Calculated properties

r2SCAN shifted to the HSE06 gap predicts that Na3SmTm2O6 (C2/m) (remark: 4f levels left out) has an energy at which direct absorption first reaches 1 per micrometre of 5.79 eV, a calculated excess of the optical onset over the energy gap of 0.00 eV, an energy at which direct absorption first reaches 10 per micrometre of 6.26 eV, a direct absorption coefficient at 589 nm of 0.00 per μm and a photovoltaic efficiency limit of a 0.5 μm film from direct optical transitions of 0.0 %.